crystal & theory & electron Schottky barrier [eV] \\
\hline
Al3Sc(111) on AlF3(11−20) (rhombohedral trifluoride structure) & r²SCAN+rVV10 with HSE06 band edges & 1.83 \\